Crystal; Space group; System; Method; Remark; ²⁷Al Fermi contact coupling A_iso [MHz]; Axial part b of the aluminum-27 hyperfine interaction (A∥ = A_iso + 2b) [MHz]
wurtzite AlN; P63mc; S on N's site next to Ti on Al's site, charge +1, spin 1/2, about Cs symmetry, nucleus: Al with 4 N at 1.86 to 1.91 Å, 3.26 Å from the atom with the most spin, mean of 2 alike; HSE; the isotropic part lacks core polarization; 4.79; 0.76
α-Al₂O₃; R-3c; (Ca_Al + Zr_Al) complex, charge +2, spin 1, about C1 symmetry, nucleus: Al with 6 O at 1.79 to 2.16 Å, 2.16 Å from the atom with the most spin; DD-PBE0 on HSE06 geometries; the isotropic part lacks core polarization; -13.6; 0.33